First-principles data

crystal, system, theory, "reaction-induced change in the cell's outward surface dipole, with any gaseous byproduct removed, relative to the surface before the step [e Å]"
α-cristobalite SiO2(101) with 4.9 single silanols per nm², "reaction O-SiH3* + O → O-SiH2* + OH (hydrogen abstraction by a radical; following O-H* + SiH3(NiPr2) → O-SiH3* + HNiPr2; the grafted Si is bonded to one O of the surface), 1.63 nm² cell", r2SCAN+rVV10, -0.02